Simulation summary

the gas-phase dissociative ionization e⁻ + RuFCl → RuCl + F⁺ + 2 e⁻ | B2GP-PLYP-D3(BJ)//ωB97X-D3(BJ) (remark: not checked against measurements) | 0 K thermochemical threshold energy: 22.20 eV
reaction MoH2(Cp)* → MoH2* + (Cp)* on Si-terminated Mo3Si(110) | harmonic transition-state theory on RPBE//rev-vdW-DF2 | log10 of the rate constant of the forward reaction in s⁻¹ at 200 °C: -12.6 | log10 of the rate constant of the forward reaction in s⁻¹ at 300 °C: -8.1 | log10 of the rate constant of the forward reaction in s⁻¹ at 400 °C: -5.0 | log10 of the reverse rate constant in s⁻¹ at 300 °C, per site at unit coverages: 6.6